DFT results

InP (F-43m) with a substitutional calcium concentration of 1.2×10²¹ cm⁻³ (6.25% of the indium sublattice) (neutral impurity under periodic boundary conditions, site-symmetry group -43m, cell constrained to the undoped r2SCAN+rVV10 lattice) was studied in r²SCAN (remark: not checked against measurements), where its mean nearest-neighbor distance of Ca equals 2.722 Å, its displacement of Ca from the lattice site equals 0.00 Å and its mean nearest-neighbor distance of the replaced atom in the undoped host equals 2.549 Å.